First-principles data

an isolated neutral Be–Na atom pair (classical trajectories on the repulsive branch of the lowest potential curve found, at the stated c.m. energy) was studied in scalar-relativistic MP2 (remark: not checked against measurements), where its momentum transfer cross-section σ_mt at a collision energy of 100 eV equals 1.35 Å², its momentum transfer cross-section σ_mt at a collision energy of 300 eV equals 0.658 Å², its momentum transfer cross-section σ_mt at a collision energy of 1000 eV equals 0.222 Å² and its momentum transfer cross-section σ_mt at a collision energy of 3000 eV equals 0.0695 Å². heavily doped Ge (Fd-3m) with P substituting for 0.463% of the host atoms (2.0×10²⁰ cm⁻³) (non-SOC calculation, ordered array of neutral impurities, host at its undoped r2SCAN lattice constants, conduction band edge defined at L) was studied in TASK on r2SCAN geometries (remark: not checked against measurements), where its E_F − E_C (rigid-band approximation, undoped host at the same electron concentration) equals 0.199 eV and its DOS at the Fermi level in the rigid-band approximation (undoped host, same electron density) equals 1.6e+21 per eV per cm³. gaseous CHF3⁻ (doublet, in loosely held pieces, anion of: trifluoromethane) was studied in ωB97X-D3(BJ) (remark: the ion is at best metastable), where its Hirshfeld atomic charge of C equals -0.08 e, its Hirshfeld atomic charge of H equals 0.02 e, its least positive fluorine partial atomic charge (Hirshfeld) equals -0.61 e, its highest Hirshfeld charge on any F atom equals -0.16 e, its Hirshfeld atomic spin population of carbon equals 0.71 and its Hirshfeld atomic spin population of hydrogen equals 0.05. a rearranged form of bare monoclinic HfO2(001), after adsorbing 11.4 HCl per nm² (1.05 nm² cell) was studied in r2SCAN+rVV10 (remark: a rebuilt layer, which a real surface needn't reach), where its E_vac(modified) − E_vac(unmodified), each relative to the potential deep in the slab equals 0.30 eV. Within transition-state theory on r2SCAN+rVV10, the reaction P-O + H2O → P-OH + H-O of one molecule with one P-O bond in amorphous Si₂₈B₆P₄O₇₅ (BPSG, 3 B : 2 P : 14 Si) (single site picked for low TS energy, d(P–O) = 1.58 Å, attacked P coordination 4 O, leaving O coordination 1 P + 1 Si, ∠P–O–Si = 131°) (remark: not checked against measurements; the glass is a bond-switching model; other bonds change too; may be several orders of magnitude too high; the highest of 3 saddles; the H passes by way of another atom; includes the molecule's move from another atom, where it may react more easily; rough, as the saddle's unstable mode wasn't resolved; a higher saddle may lie on the way; no tunnelling or back reaction) is found to have a common logarithm of the rate constant in s⁻¹ at T = 25 °C, given a molecule neighboring the bond of -7.9. Within LAK on r2SCAN geometries, a Ga atom (bonded to 4 O; 3.31 Å from the defect) at interstitial H (charge -1; as a hydroxyl; nearest metals In at 2.6 Å, In at 2.7 Å, In at 2.8 Å, In at 2.8 Å and Zn at 3.1 Å) in amorphous InGaZnO_x (In/Ga/Zn molar ratio 4/2/3) (remark: such values missed their lab check; a learned potential made the glass; it may ionize in a larger cell; metals trap two of the electrons, and in HSE06 such forms are almost never as stable as charge +1; includes a lasting rearrangement of the glass) is found to have a ⁷¹Ga QCC (C_Q) of -24.1 MHz. The reaction As (adatom) + Si (top layer) → As (top layer) + Si (adatom) (an adatom's exchange into the top layer) on clean strained-Si (001) surface (2×1, +1.5% in-plane strain) (surface cell area 2.44 nm²) was studied in transition-state theory on r2SCAN+rVV10 (remark: not checked against measurements; a bare dimer is flat rather than buckled in some state; a structure isn't fully relaxed; on this stretched face a flat dimer may be lower; the path was followed in a higher electronic state), where its log10 of the rate coefficient for crossing the barrier, in s⁻¹, at 400 °C equals 4.4, its log10 of the rate coefficient for crossing the barrier, in s⁻¹, at 600 °C equals 6.4, its log10 of the rate coefficient for crossing the barrier, in s⁻¹, at 800 °C equals 7.6 and its log10 of the rate coefficient for crossing the barrier, in s⁻¹, at 1000 °C equals 8.5. Within r2SCAN, an O atom (bonded to 1 In, 1 Ga and 1 Zn; 2.61 Å from the defect) at interstitial H (charge -1; as H on metal; nearest metals Ga at 1.7 Å, Zn at 1.8 Å, Zn at 2.6 Å, In at 3.0 Å and Ga at 3.1 Å) in non-crystalline InGaZnO₄ formed by cooling at 270 kelvin per picosecond (remark: not checked against measurements; a learned potential made the glass; usually not the lowest form at this charge; without the cell's charged background, about 0.2 eV higher per unit of positive charge; with the core hole its sign may differ) is found to have a ΔE_B(O 1s, initial state) with respect to the pristine-film O average of -0.40 eV and an initial-state oxygen 1s core-electron binding energy minus that of the same atom without the defect of -0.14 eV. Within transition-state theory on rev-vdW-DF2//r2SCAN+rVV10, the reaction Ru(C6H6)(chd) → Ru(C6H6)* + chd (Ru(C6H6)(chd) = (benzene)(1,3-cyclohexadiene)ruthenium) at a full inhibitor layer of acetic acid (bound by AcOH + OH* → C2H3O2* + H2O; 3.4 per nm²), less one molecule per cell, on a-SiO₂ (4.1 OH/nm²) (at a gas pressure of 10 Pa, in a 1.45 nm² simulation cell) (remark: not checked against measurements; from a constrained structure, not a true saddle; one patch of a glass that a learned potential made; the constraint may raise the top; the slab has a lower form; the true top may be higher; with estimated vibrations) is found to have a decadic logarithm of the rate coefficient in s⁻¹ for reaction out of the adsorbed state at 250 °C of -16.8. Within LAK with a full core hole on r2SCAN geometries, an O atom (neighbours Ga at 1.86 Å (which has 4 O), Zn at 1.92 Å (3 O), Zn at 2.13 Å (4 O), In at 2.29 Å (6 O); 2.5 Å from the defect) at an O vacancy (charge +2; the missing O was bonded to 1 Ga and 3 Zn; nearest metals Zn at 2.2 Å, Ga at 2.5 Å, Zn at 2.6 Å, Zn at 2.7 Å and Zn at 3.4 Å) in amorphous InGaZnO_x (In/Ga/Zn molar ratio 1/3/6) (broadened by 1 eV, energy scale aligned to the experimental peak of ZnO) (remark: not checked against measurements; a learned potential made the glass) is found to have an O K-edge σ_abs at peak 1 of 4 of 1.37 Mb, a X-ray absorption cross-section σ at the 2nd of 4 O K-edge peaks of 0.64 Mb, an O K-edge XANES peak cross-section (peak 3 of 4) of 0.48 Mb and a σ_peak (O K-edge, peak 4 of 4) of 0.49 Mb. Within LDA, wurtzite GaN alloyed with Ca and Zr at 25% and 25% of the cation sites, respectively (0 GPa, Ga₂₄Ca₁₂Zr₁₂N₄₈ quasirandom supercell, single configuration, one polar domain) (remark: not checked against measurements) is found to have an e33 of 2.63 C/m2, an e31 of -0.53 C/m2, an e15 of -0.28 C/m2 and an effective piezoelectric stress coefficient e31,f of a clamped film of -2.77 C/m2. the first intermediate in the aqueous cleavage of the Ge-H bond of GeH(GeH3)(OH)-H (a cluster model of germanium) by F⁻ (3 further explicit waters, etchant at 1 mol/L, associative path; at this point: adduct) was studied in B3LYP-D4/C-PCM, where its Ge–H_LG distance (LG: leaving group) equals 1.544 Å, its germanium–fluorine distance in the new bond equals 2.069 Å and its ∠(new ligand–central atom–leaving group) equals 87 °. Lu-substituted wurtzite GaN (8.33% cation-site substitution) ((0001) growth plane, -2% biaxial strain, one quasi-random Ga₄₄Lu₄N₄₈ simulation cell, free of domain walls) was studied in LDA (remark: not checked against measurements), where its stiffness tensor element c11 equals 359 GPa, its stiffness tensor element c12 equals 165 GPa, its stiffness tensor element c13 equals 123 GPa, its stiffness tensor element c33 equals 390 GPa and its stiffness tensor element c44 equals 81 GPa. HCl on a fluorinated rutile SnO₂(110) slab with 4.7 terminal and 4.7 bridging F per square nanometre (molecular adsorbate, areal density 0.78 nm⁻²) was studied in HSE06-D3//r2SCAN+rVV10 (remark: not checked against measurements; depends on the slab's thickness), where its energy of adsorption, negative when adsorption is favorable equals -0.33 eV. the gas-phase ion-pair formation e⁻ + WEtF5 → WF5⁻ + C2H5⁺ + e⁻ was studied in PBE0-D3(BJ)//ωB97X-D3(BJ) (remark: not checked against measurements), where its thermodynamic energy threshold E_thr at 0 K equals 7.83 eV. Within harmonic transition-state theory on r2SCAN+rVV10//rev-vdW-DF2, the reaction Me-amd* + HI* → HMe-amd* + I* on Ru(0001) (HMe-amd: N,N'-dimethylacetamidine, Me-amd: N,N'-dimethylacetamidinate) (remark: the same calculation in rev-vdW-DF2 missed its lab check on barriers) is found to have a base-10 logarithm of the per-site forward rate constant in s⁻¹ at 200 °C and unit coverages of 9.9, a base-10 logarithm of the per-site forward rate constant in s⁻¹ at 300 °C and unit coverages of 10.1, a base-10 logarithm of the per-site forward rate constant in s⁻¹ at 400 °C and unit coverages of 10.2 and a log10 of the reverse rate constant in s⁻¹ at 300 °C, per site at unit coverages of -6.0.